Calculated properties

Ga2AlAsSb2 (Cm) by PBE -> V/N 28 A^3/atom
Zn3SeTe2 (F222) by Stillinger-Weber (force field) -> V/N 27 A^3/atom